Calculated properties

Q: What does r2SCAN, against HSE06's band edges give for N on O's site in SnGe3O8 [Immm]?
A: The trap depth of the deepest defect level, relative to the nearest band edge is 1.00 eV and the dopant acceptor ionisation energy from the valence-band edge is 2.28 eV.

Task: estimate the r2SCAN+rVV10, against HSE06's band edges result for H_{i} in C4N5S3 [P2_1/c, #14].
Answer: trap depth of the deepest defect level, relative to the nearest band edge 0.13 eV, donor level below the CBM 0.13 eV and H⁺ interstitial formation energy at the valence band edge -0.06 eV

Q: What does r2SCAN, against HSE06's band edges give for B_{Si} in 6H-carborundum [P6_3mc, #186]?
A: The trap depth of the deepest defect level, relative to the nearest band edge is 0.42 eV and the defect acceptor level above the valence band edge is 0.42 eV.

Task: estimate the r2SCAN+rVV10, against HSE06's band edges result for H_{i} in Cs2NaAsBr6 [Fm-3m, #225].
Answer: trap depth of the deepest defect level, relative to the nearest band edge 1.28 eV, donor level below the CBM 1.28 eV, defect acceptor level above the valence band edge 1.92 eV and H⁺ interstitial formation energy at the valence band edge 0.02 eV

Task: estimate the r2SCAN, against HSE06's band edges result for Mg_{i} in sillenite Bi12GeO20.
Answer: trap depth of the deepest defect level, relative to the nearest band edge 0.57 eV

Q: What does r2SCAN, against HSE06's band edges give for Cu_{i} in ZnAl2GeN4 [I-42m, #121]?
A: The trap depth of the deepest defect level, relative to the nearest band edge is 0.53 eV.

Q: What does r2SCAN+rVV10, against HSE06's band edges give for As_{Te} in CdBe4Te5 [I-4m2, #119]?
A: The trap depth of the deepest defect level, relative to the nearest band edge is 0.60 eV and the E_A − E_V for As is 0.60 eV.

Q: What does r2SCAN, against HSE06's band edges give for C_{i} in In3Ga5O12 [Ia-3d, #230]?
A: The trap depth of the deepest defect level, relative to the nearest band edge is 0.82 eV.

Q: What does r2SCAN+rVV10, against HSE06's band edges give for H_{i} in Sr4Bi2O [I4mm, #107]?
A: The trap depth of the deepest defect level, relative to the nearest band edge is 0.37 eV, the defect acceptor level above the valence band edge is 0.37 eV and the H⁺ interstitial formation energy at the valence band edge is 1.01 eV.

Q: What does r2SCAN+rVV10, against HSE06's band edges give for interstitial H in Ag2GeTe2Se [Cmc21]?
A: The trap depth of the deepest defect level, relative to the nearest band edge is 0.27 eV, the donor level below the CBM is 0.33 eV, the defect acceptor level above the valence band edge is 0.27 eV and the H⁺ interstitial formation energy at the valence band edge is 1.07 eV.

Q: What does r2SCAN+rVV10, against HSE06's band edges give for interstitial Cd in Ag2SnTe2Se [Cmc21]?
A: The trap depth of the deepest defect level, relative to the nearest band edge is 0.20 eV.

Q: What does a hydrogen-like model (on r2SCAN+rVV10's band mass) give for H_{i} in CdSnAsP [I2_12_12_1, #24] (remark: a hydrogen-like estimate)?
A: The trap depth of the deepest defect level, relative to the nearest band edge is 0.00 eV and the donor level below the CBM is 0.00 eV.

Task: estimate the a hydrogen-like model (on r2SCAN's band mass) result for Be on Al's site in Al8SbAs7 [F-43m] (remark: a hydrogen-like estimate).
Answer: trap depth of the deepest defect level, relative to the nearest band edge 0.08 eV and defect acceptor level above the valence band edge 0.08 eV

Q: What does r2SCAN, against HSE06's band edges give for Ge on Cu's site in Cu2HgIn2S5 [Cm]?
A: The trap depth of the deepest defect level, relative to the nearest band edge is 0.32 eV, the defect emission peak energy is 0.10 eV and the classical capture barrier is 0.01 eV.

Q: What does r2SCAN, against HSE06's band edges give for interstitial Al in Y3Si6N11 [P4bm]?
A: The trap depth of the deepest defect level, relative to the nearest band edge is 1.92 eV.

Q: What does r2SCAN, against HSE06's band edges give for Zn_{i} in Mg2Ti3O8 [P6_3mc, #186]?
A: The trap depth of the deepest defect level, relative to the nearest band edge is 0.73 eV.

Task: estimate the r2SCAN+rVV10, against HSE06's band edges result for H_{i} in Bi3SbTe6 [P2_1/m, #11].
Answer: trap depth of the deepest defect level, relative to the nearest band edge 0.08 eV, donor level below the CBM 0.08 eV, defect acceptor level above the valence band edge 0.87 eV and H⁺ interstitial formation energy at the valence band edge 0.71 eV

Task: estimate the r2SCAN, against HSE06's band edges result for interstitial Ga in SiB3 [Imma].
Answer: trap depth of the deepest defect level, relative to the nearest band edge 0.74 eV

Task: estimate the r2SCAN, against HSE06's band edges result for interstitial Be in HfTiO4 [P-1].
Answer: trap depth of the deepest defect level, relative to the nearest band edge 1.31 eV

Q: What does r2SCAN+rVV10, against HSE06's band edges give for H_{i} in matlockite (lead chloride fluoride)?
A: The trap depth of the deepest defect level, relative to the nearest band edge is 1.15 eV, the donor level below the CBM is 1.15 eV, the defect acceptor level above the valence band edge is 3.37 eV and the H⁺ interstitial formation energy at the valence band edge is -1.05 eV.

Task: estimate the r2SCAN+rVV10, against HSE06's band edges result for Sb on Te's site in TeSe4 [Cc].
Answer: trap depth of the deepest defect level, relative to the nearest band edge 0.20 eV, donor level below the CBM 1.15 eV and dopant acceptor ionisation energy from the valence-band edge 0.20 eV

Q: What does r2SCAN+rVV10, against HSE06's band edges give for H_{i} in RbNa2Ag3P2 [R-3m, #166]?
A: The trap depth of the deepest defect level, relative to the nearest band edge is 0.17 eV, the donor level below the CBM is 0.17 eV, the defect acceptor level above the valence band edge is 0.95 eV and the H⁺ interstitial formation energy at the valence band edge is 0.76 eV.

Q: What does r2SCAN, against HSE06's band edges give for Si_{P} in chalcopyrite zinc germanium diphosphide [I-42d, #122]?
A: The trap depth of the deepest defect level, relative to the nearest band edge is 0.25 eV, the defect acceptor level above the valence band edge is 0.25 eV, the classical capture barrier is 3.64 eV and the acceptor-related emission peak energy is 1.49 eV.

Q: What does r2SCAN, against HSE06's band edges give for interstitial Be in In2WO6 [P212121]?
A: The trap depth of the deepest defect level, relative to the nearest band edge is 0.73 eV.

Task: estimate the r2SCAN+rVV10, against HSE06's band edges result for N_{i} in PbSnTe2 [P4/mmm, #123].
Answer: trap depth of the deepest defect level, relative to the nearest band edge 0.13 eV

Task: estimate the r2SCAN+rVV10, against HSE06's band edges result for H_{i} in Bi4GeSe7 [P-3m1, #164].
Answer: trap depth of the deepest defect level, relative to the nearest band edge 0.00 eV, donor level below the CBM 0.00 eV, defect acceptor level above the valence band edge 0.85 eV and H⁺ interstitial formation energy at the valence band edge 0.79 eV

Task: estimate the r2SCAN, against HSE06's band edges result for interstitial Ru in Al5C3N [P63/mmc].
Answer: trap depth of the deepest defect level, relative to the nearest band edge 0.72 eV

Task: estimate the r2SCAN+rVV10, against HSE06's band edges result for B_{C} in rhombohedral C60 polymer (carbon) [R-3m, #166].
Answer: trap depth of the deepest defect level, relative to the nearest band edge 0.34 eV and dopant acceptor ionisation energy from the valence-band edge 0.98 eV

Task: estimate the r2SCAN, against HSE06's band edges result for interstitial Fe in In2Si2O7 [C2/m].
Answer: trap depth of the deepest defect level, relative to the nearest band edge 1.37 eV

Q: What does r2SCAN, against HSE06's band edges give for Ca_{La} in La2MgO4 [Cmce, #64]?
A: The trap depth of the deepest defect level, relative to the nearest band edge is 0.88 eV and the defect acceptor level above the valence band edge is 0.88 eV.

Task: estimate the r2SCAN+rVV10, against HSE06's band edges result for Sb_{Te} in Ag2MgSiTe4 [I-42m, #121].
Answer: trap depth of the deepest defect level, relative to the nearest band edge 0.69 eV, defect acceptor level above the valence band edge 0.74 eV, classical capture barrier 0.70 eV and acceptor-related emission peak energy 0.61 eV

Task: estimate the r2SCAN, against HSE06's band edges result for Li on Ga's site in wurtzite GaN [P63mc].
Answer: trap depth of the deepest defect level, relative to the nearest band edge 1.32 eV